- trigonal MgGeZn2O4 in P3m1, #156: MACE-MPA-0 (machine-learned potential) C11 139.3 GPa, C12 84.14 GPa, C13 57.34 GPa, C33 128.0 GPa, C44 -108.8 GPa
- WTiCSi in R3m: PET-OMAD-S (machine-learned potential) C11 265.2 GPa, C12 134.1 GPa, C13 153.0 GPa, C33 338.3 GPa, C44 0.76 GPa
- tetragonal MnCoNi in I4mm, #107: SevenNet-l3i5 (machine-learned potential) (remark: not the ground state) C11 120.2 GPa, C12 153.7 GPa, C13 121.5 GPa, C33 215.3 GPa, C44 151.0 GPa
- tetragonal ordered Hf0.5Ti0.5NF in P-4m2, #115: PBEsol (remark: doubtful: the cell is unstable against strain in DFT) C11 302.0 GPa, C12 262.0 GPa, C13 78.62 GPa, C33 410.6 GPa, C44 -187.7 GPa
- cubic Ag2O (silver oxide) in Fm-3m, #225: PBE C11 131.3 GPa, C12 71.87 GPa, C44 -6.65 GPa
- TaSiGe2 in P-4m2: PET-OMat-S (machine-learned potential) C11 77.65 GPa, C12 41.81 GPa, C13 76.38 GPa, C33 140.4 GPa, C44 -6.75 GPa
- trigonal ordered Zn0.5Mg0.5GaGe in P3m1, #156: PET-OMat-S (machine-learned potential) C11 65.48 GPa, C12 75.32 GPa, C13 38.49 GPa, C33 48.72 GPa, C44 16.26 GPa
- Na2O in Pn-3m: PBEsol+D3 C11 22.21 GPa, C12 33.55 GPa, C44 12.43 GPa
- cubic Mn3Ga in Pm-3n, #223: MACE-MPA-0 (machine-learned potential) (remark: not the ground state) C11 210.9 GPa, C12 27.24 GPa, C44 -4.93 GPa
- cubic TiAu in Pm-3m, #221, on the lattice of TiFe: MACE-MPA-0 (machine-learned potential) C11 433.8 GPa, C12 476.9 GPa, C44 209.5 GPa
- cubic AgCo2Sn in F-43m, #216: MACE-MPA-0 (machine-learned potential) C11 119.9 GPa, C12 137.2 GPa, C44 -154.2 GPa
- trigonal Pb4HgSnS6 in P-3m1, #164: SevenNet-l3i5 (machine-learned potential) C11 51.91 GPa, C12 71.48 GPa, C13 45.06 GPa, C33 77.71 GPa, C44 -16.15 GPa
- MoCoNi2 in F-43m: SevenNet-l3i5 (machine-learned potential) C11 168.8 GPa, C12 238.0 GPa, C44 88.90 GPa
- trigonal Pd3AgAuIn in P3m1, #156: MACE-MPA-0 (machine-learned potential) C11 191.6 GPa, C12 100.6 GPa, C13 70.93 GPa, C33 223.3 GPa, C44 20.68 GPa
- trigonal Lu2O3 (lutetium oxide) in P-3m1, #164, on the lattice of La2O3: MACE-MPA-0 (machine-learned potential) C11 71.47 GPa, C12 19.09 GPa, C13 5.99 GPa, C33 94.65 GPa, C44 -42.57 GPa
- AgBiGe2P4 in I-4: PET-OMat-S (machine-learned potential) C11 90.00 GPa, C12 55.48 GPa, C13 49.27 GPa, C33 53.75 GPa, C44 15.17 GPa
- CoAl2 in I4/mmm: PET-OMat-S (machine-learned potential) C11 139.1 GPa, C12 151.1 GPa, C13 113.2 GPa, C33 172.0 GPa, C44 125.0 GPa
- Cs4InNbBr12 in R-3m: PET-MAD-S 1.6 (machine-learned potential) C11 16.01 GPa, C12 5.33 GPa, C13 6.01 GPa, C33 18.41 GPa, C44 1.87 GPa
- LaLuO3 in P3m1: MACE-MPA-0+D3(BJ) (machine-learned potential) C11 190.4 GPa, C12 158.8 GPa, C13 91.82 GPa, C33 173.7 GPa, C44 65.33 GPa
- Mg4HgO5 in R-3m: MACE-MPA-0 (machine-learned potential) C11 261.9 GPa, C12 86.74 GPa, C13 74.48 GPa, C33 278.3 GPa, C44 -157.4 GPa
- hexagonal TiMoCo6 in P-6m2, #187: EAM (force field) C11 159.4 GPa, C12 211.8 GPa, C13 97.23 GPa, C33 278.6 GPa, C44 41.87 GPa
- tetragonal SrPI in I4mm, #107: MACE-MPA-0 (machine-learned potential) C11 68.33 GPa, C12 32.43 GPa, C13 -0.21 GPa, C33 28.12 GPa, C44 -6.05 GPa
- cubic Cu2Se (copper(I) selenide) in Pn-3m, #224: SevenNet-0+D3(BJ) (machine-learned potential) C11 50.70 GPa, C12 53.79 GPa, C44 -7.91 GPa
- rhombohedral PbSiCTe in R3m, #160: rVV10 (remark: doubtful: the cell is unstable against strain in DFT) C11 71.89 GPa, C12 22.31 GPa, C13 7.97 GPa, C33 34.43 GPa, C44 -6.99 GPa
- cubic ScInGe in F-43m, #216: PET-MAD-S 1.6 (machine-learned potential) (remark: doubtful: the cell is unstable against strain in DFT) C11 -20.52 GPa, C12 79.07 GPa, C44 -172.9 GPa
- cubic Nb (niobium) in Fm-3m, #225: LDA (remark: doubtful: the cell is unstable against strain in DFT) C11 -27.66 GPa, C12 288.0 GPa, C44 -76.63 GPa
- tetragonal Cd2PbSe3 in I-4m2, #119: PBEsol (remark: doubtful: the cell is unstable against strain in DFT) C11 59.59 GPa, C12 30.85 GPa, C13 42.11 GPa, C33 57.81 GPa, C44 -48.59 GPa
- rhombohedral BiAlAsSb in R3m, #160: MACE-MPA-0 (machine-learned potential) C11 25.96 GPa, C12 42.47 GPa, C13 20.60 GPa, C33 34.41 GPa, C44 -30.68 GPa
- rhombohedral SbAlP2 in R3m, #160: PET-OMAD-S (machine-learned potential) C11 87.14 GPa, C12 31.86 GPa, C13 17.11 GPa, C33 44.50 GPa, C44 -17.37 GPa
- cubic Cu2PdSn in Fm-3m, #225: PET-OMat-S (machine-learned potential) C11 112.4 GPa, C12 124.0 GPa, C44 62.79 GPa
- tetragonal PtCu2Al3 in P4/mmm, #123: EAM (force field) C11 61.77 GPa, C12 99.08 GPa, C13 86.12 GPa, C33 181.8 GPa, C44 42.83 GPa
- tetragonal LaTiO2Te in P4/mmm, #123: SevenNet-0 (machine-learned potential) C11 231.0 GPa, C12 194.7 GPa, C13 25.46 GPa, C33 194.6 GPa, C44 -6.19 GPa